{"compound": "Rb3Ca2I2Cl5", "space_group": "I4/mmm", "method": "r²SCAN+rVV10", "conduction-band effective mass [m₀]": 0.39}
{"compound": "CaScTiPt2", "space_group": "I-4m2", "method": "DFT-r2SCAN", "shear modulus [GPa]": 29.5, "Young's modulus [GPa]": 81.1, "negative ratio of transverse to axial strain": 0.37, "ρ [g cm⁻³]": 8.19, "hydrostatic bulk modulus [GPa]": 106, "universal anisotropy": 0.27}
{"compound": "Pt2NiSn", "space_group": "I4/mmm", "method": "DFT-r2SCAN", "unscreened plasma energy of the conduction electrons [eV]": 3.65, "minimum unscreened plasma energy over polarizations [eV]": 3.11, "lowest plasmon energy [eV]": 14.96, "negative of the ratio of the real to the imaginary part of the permittivity at 633 nm": 0.23, "total solar absorptance of an opaque surface [%]": 39, "visible light transmittance of a 10 nm film [%]": 24}
{"compound": "Ni6Al3Si", "space_group": "P2_1/m", "method": "DFT-r2SCAN", "width of the photon-energy range with hyperbolic dispersion [eV]": 0.00, "mean interband ε″ (800–2500 nm)": 26}
{"compound": "Sc2Co2Si", "space_group": "C2/c", "method": "DFT-r2SCAN", "volume dependence of the magnetic moment, ∂ln m/∂ln V": 3.66, "hydrostatic bulk modulus [GPa]": 123}
{"compound": "Ca3Au4In", "space_group": "R-3m", "method": "DFT-r2SCAN", "remark": "metallic, and in good metals electrons carry most of the heat", "ratio of bulk to shear moduli (K/G)": 3.94, "longitudinal sound velocity vL [km/s]": 2.93, "vt [km/s]": 1.27, "average sound speed v_avg [km/s]": 1.44, "Debye temp. [K]": 152, "κ_min [W m-1 K-1]": 0.38}
{"compound": "Li2FeP2O7", "space_group": "P2_1", "method": "r²SCAN+U", "electron DOS effective mass [m₀]": 17, "effective DOS Nc (T = 300 K) [cm⁻³]": 1.7e+21, "energy of the next same-spin conduction band above the lowest conduction band [eV]": 0.13, "effective hole mass for density of states calculations [m₀]": 23, "valence-band effective DOS at room temperature [cm⁻³]": 2.8e+21, "spacing between the uppermost valence band and the next one of like spin [eV]": 1.46}
{"compound": "Au2SnSb", "space_group": "R-3m", "method": "DFT-r2SCAN", "shortest Au–Sb distance [angstrom]": 2.85, "shortest Au–Sn distance [angstrom]": 2.85}
{"compound": "Na2ZnAlF7", "space_group": "Imma", "method": "DFT-r2SCAN", "ΔE(VB1–VB2) [eV]": 0.47}
{"compound": "Rb5CuP2", "space_group": "R-3m", "method": "r²SCAN+rVV10", "distance to the convex hull [meV per atom]": 0.0, "cohesive energy of the solid [eV/atom]": 2.28, "ρ [g cm⁻³]": 3.61}
{"compound": "Hf5In2Al", "space_group": "I4/mmm", "method": "DFT-r2SCAN", "Im ε_inter at ħω = 3 eV": 15, "Im ε_inter at ħω = 5 eV": 11}
{"compound": "Y2FeNi3P4", "space_group": "P-4m2", "method": "DFT-r2SCAN", "elastic stiffness constant C11 [GPa]": 209, "elastic stiffness constant C12 [GPa]": 99.3, "elastic stiffness constant C13 [GPa]": 103, "elastic stiffness constant C33 [GPa]": 242, "elastic stiffness constant C44 [GPa]": 85.6, "elastic stiffness constant C66 [GPa]": 58.4}
{"compound": "Hf6FeCo5", "space_group": "Immm", "method": "DFT-r2SCAN", "average volume per atom [Å3/atom]": 15.9}
{"compound": "BaAs2O6", "space_group": "P6_3/mcm", "method": "DFT-r2SCAN", "formation enthalpy [eV/atom]": -1.92}
{"compound": "C7H9CuNO7P2", "space_group": "P-1", "method": "r²SCAN+rVV10", "elastic stiffness constant C45 [GPa]": 0.3, "elastic stiffness constant C46 [GPa]": -3.8, "elastic stiffness constant C56 [GPa]": 5.4}
{"compound": "Ti2V3C4", "space_group": "C2/m", "method": "DFT-r2SCAN", "mean Bader atomic volume of titanium [Å^3]": 10.1, "mean Bader atomic volume of vanadium [Å^3]": 8.8, "mean Bader atomic volume of carbon [Å^3]": 11.4}